* UAgRbSe3 [Cmcm]: r²SCAN+rVV10 net moment 0.00 μB/atom
* Sn2Pt2La [P21/m]: r2SCAN net moment 0.00 μB/atom
* Ti2HfN3Cl3 [Pmmn]: r2SCAN net moment 0.00 μB/atom
* AlAuLu [Pnma]: r2SCAN net moment 0.00 μB/atom
* CrGeO3(OH) [Pm]: r²SCAN+U net moment 0.00 μB/atom
* tetragonal Mo2B [I4/mcm]: r2SCAN net moment 0.00 μB/atom
* ZnCrWO7 [P21]: r2SCAN net moment 0.00 μB/atom
* BeCN2 [Pc]: r²SCAN+rVV10 net moment 0.00 μB/atom
* CrLaSe3 [Cmcm]: r2SCAN net moment 0.60 μB/atom
* CaBr2 [I41/amd]: r²SCAN+rVV10 net moment 0.00 μB/atom
* PaCs3O4 [P4/mmm]: r2SCAN net moment 0.00 μB/atom
* ZrY2CaO6 [R3]: PBEsol net moment 0.00 μB/atom
* NbRuIrSi [Cmc21]: r2SCAN net moment 0.00 μB/atom
* PtMoNb2 [Ama2]: r2SCAN net moment 0.00 μB/atom
* CsPrHgSe3 [Cmcm]: PBE (remark: 4f moments left out) net moment 0.00 μB/atom
* Li4Mo3O8 [R3m]: r²SCAN+U net moment 0.00 μB/atom